Computed values

[HSE06] SiO2 (silicon(IV) oxide) [Cmc2_1, No. 36], H incorporated on the O sublattice (site 2 of 5), substituted fraction x = 1/16: energy of substitution = 6.93 eV